Crystal & Symmetry & Case & Method & Remark & m$_{e}$* [m_0] & experiment \\
\hline
scandium indium yttrium nitride Sc$_{4}$In$_{3}$YN$_{8}$ & Pm & - & GGA-PBEsol & doubtful & 0.41 & - \\
beta-quartz GeO2 & P6222 & - & GGA-PBEsol & - & 0.39 & - \\
hafnium zirconium titanium oxide Hf$_{2}$ZrTiO$_{8}$ & Pm & -2.4% [001] uniaxial strain & GGA-PBEsol & - & 2.32 & - \\
hafnium zirconium sulfide HfZrS$_{4}$ & - & nanosheet, under an in-plane biaxial strain of +2% & LDA & doubtful & 0.51 & - \\
PbSi$_{6}$C$_{7}$ & R3m & - & GFN1-xTB (tight binding) & - & 0.54 & - \\
cotunnite-type SrH2 & Pnma & - & GLLB-SC & - & 0.65 & - \\
AlInGa4P4As2 & Cm & - & PBE+D4 & - & 0.10 & - \\
GaAlSb2 & Cm & +0.8% uniaxial strain along [001] & LDA & doubtful: the gap is so narrow that the bands may be inverted & 0.07 & - \\
GeZrO$_{3}$ & I4/m & 1.5 GPa & rev-vdW-DF2 & - & 0.44 & - \\
SnSi$_{4}$C$_{5}$ & R3m & - & GFN1-xTB (tight binding) & - & 0.67 & - \\
NbS$_{2}$Cl$_{2}$ & C2/m & -3.6% [001] uniaxial strain & GGA-PBE & doubtful & 0.84 & - \\
gallium aluminum arsenide Ga$_{2}$AlAs$_{3}$ & P$\bar{4}$m2 & (110) in-plane biaxial strain of +4.5% & GGA-PBEsol & doubtful: the gap is so narrow that the bands may be inverted & 0.03 & - \\
strontium hafnium lead oxide Sr$_{2}$HfPbO$_{6}$ & P4/mmm & - & GGA-PBE & - & 0.18 & - \\
BaPdF4 & I4/mcm & - & revPBE & - & 1.99 & - \\
Al2PAs & P3m1 & - & GGA-PBE & - & 0.38 & - \\
yttrium lutetium oxide Y$_{3}$LuO$_{6}$ & R3 & (0001) in-plane biaxial strain of +3.6% & GGA-PBE & - & 0.48 & - \\
B$_{2}$SbAs & P$\bar{4}$m2 & - & GGA-PBE & doubtful & 0.32 & - \\
lithium aluminum fluoride LiAlF$_{4}$ & R$\bar{3}$m & - & GGA-PBE & - & 0.58 & - \\
CdZn$_{3}$S$_{2}$Te$_{2}$ & Cmm2 & +1% [001] uniaxial strain & GGA-PBE & - & 0.09 & - \\
LaYAl2O6 & I-42m & -1.5% biaxial strain in the (001) plane, other dimensions held & GGA-PBEsol & - & 0.63 & - \\
TiSiN2O & Cc & - & vdW-DF-C09 & doubtful & 3.55 & - \\
In2O3 & P3121 & +1% biaxial strain in the (11-20) plane, other dimensions held & r2SCAN+rVV10 & - & 0.14 & unstrained In2O3 (Ia-3): electron mass = 0.3 m_e (density-of-states) \\
tungsten molybdenum selenide W$_{3}$MoSe$_{8}$ & Pmm2 & - & PBE+D3(BJ) & doubtful & 0.69 & - \\
Cs2PbSnCl6 & P4/mmm & - & PW91 & - & 0.25 & - \\